compound  space group  case  functional  remark  top zone-centre optical mode [cm⁻¹]
ScPt2Zn  I4/mmm, #139  under uniaxial strain of -2.25% in the [100] direction  DFT-r2SCAN  without LO-TO splitting  273